Calculated properties

Formula	Space group	System	Functional	Remark	Result
CrTi2HfN4	Pmmm	+2% biaxial strain in the (001) plane	PBEsol	-	density of states within about 0.2 eV of the Fermi level 0.402 states/eV per atom; spin polarisation near the Fermi level -5.30 %; largest spin moment on one atom 1.867 μB; energy relative to the unstrained cell 13.19 meV/atom; mean in-plane stress, positive in tension 10.83 GPa
Au5Sb	R32	-1.6% biaxial strain in the (0001) plane	LAK	-	density of states within about 0.2 eV of the Fermi level 0.329 states/eV per atom
TaLi2O2	P-3m1	shear strain of +3% between the [010] and [100] directions	vdW-DF-cx	doubtful	density of states within about 0.2 eV of the Fermi level 0.158 states/eV per atom
Ag3In3SnSb	Pm	+2.4% biaxial strain in the (010) plane	PBE+SOC	doubtful	density of states within about 0.2 eV of the Fermi level 0.369 states/eV per atom
AlCr2B2 MAB phase	-	-	PBE	-	density of states within about 0.2 eV of the Fermi level 0.496 states/eV per atom
Fe2NF	R-3m	-	LAK	-	density of states within about 0.2 eV of the Fermi level 0.567 states/eV per atom; mean Fermi velocity 2.956 10⁵ m/s; spin polarisation near the Fermi level -44.01 %; largest spin moment on one atom 3.228 μB
ordered Sr0.5Ca0.5RuO3	I-42m	uniaxial strain ε = -1% along [100]	r²SCAN	-	density of states within about 0.2 eV of the Fermi level 0.830 states/eV per atom; energy relative to the unstrained cell 0.667 meV/atom; uniaxial stress, positive in tension -1.441 GPa
CoNiAu2Sn4	C2/m	-4.5% biaxial strain in the (001) plane, other dimensions held	PBEsol	-	density of states within about 0.2 eV of the Fermi level 0.424 states/eV per atom; energy relative to the unstrained cell 73.86 meV/atom; mean in-plane stress, positive in tension -15.57 GPa
InGa2AsBi2	Cm	-	PBEsol	-	density of states within about 0.2 eV of the Fermi level 0.098 states/eV per atom
Pd4Se	P-421c	uniaxial strain ε = +1% along [001]	PBE	-	density of states within about 0.2 eV of the Fermi level 0.492 states/eV per atom; energy relative to the unstrained cell 0.345 meV/atom; uniaxial stress, positive in tension 0.679 GPa
RuSi2	Fm-3m	on the lattice of NiSi2	LDA	-	density of states within about 0.2 eV of the Fermi level 0.609 states/eV per atom; mean Fermi velocity 6.350 10⁵ m/s
Mn2PbGeO6	P4mm	-	r²SCAN	doubtful	density of states within about 0.2 eV of the Fermi level 0.073 states/eV per atom; spin polarisation near the Fermi level 84.38 %
Nb4AlSiC2	Pm	at 20 GPa	AM05	-	density of states within about 0.2 eV of the Fermi level 0.365 states/eV per atom
La2AlAs3	P-6m2	at 1.5 GPa	PBE	-	density of states within about 0.2 eV of the Fermi level 0.449 states/eV per atom
Nb4CN3	P-3m1	-2.4% biaxial strain in the (11-20) plane	LDA	-	density of states within about 0.2 eV of the Fermi level 0.294 states/eV per atom
ordered Ba0.5Sr0.5RuO3	Amm2	biaxial ε_∥ = -1.2%, (001) plane	PBE	-	density of states within about 0.2 eV of the Fermi level 0.651 states/eV per atom
HfTi2SrO6	R32	-	PBE	-	density of states within about 0.2 eV of the Fermi level 0.391 states/eV per atom; spin polarisation near the Fermi level 53.29 %; largest spin moment on one atom 0.487 μB
TaWNbS6	-	2D slab	PBE	-	density of states within about 0.2 eV of the Fermi level 0.331 states/eV per atom
C15 Rh2Ca	-	at p = 2.5 GPa	WC	-	density of states within about 0.2 eV of the Fermi level 1.047 states/eV per atom
AuNi2Sn	Ama2	on the lattice of AuCu2Sn	PBEsol	-	density of states within about 0.2 eV of the Fermi level 0.755 states/eV per atom
Sn3As2	Pn-3m	-	PBEsol	doubtful: the k-mesh, or the interpolation on it, may be too coarse	density of states within about 0.2 eV of the Fermi level 0.271 states/eV per atom
Ti2TaZrSi4	Pmmm	at p = 6 GPa	PBEsol	-	density of states within about 0.2 eV of the Fermi level 0.506 states/eV per atom
WMo3N4	C2/m	-	PBE	-	density of states within about 0.2 eV of the Fermi level 0.464 states/eV per atom; shear modulus (Hill average) 228.1 GPa; Young's modulus (Hill average) 563.9 GPa
PtSeS	P-3m1	-	PBE+D3(BJ)	doubtful	density of states within about 0.2 eV of the Fermi level 0.169 states/eV per atom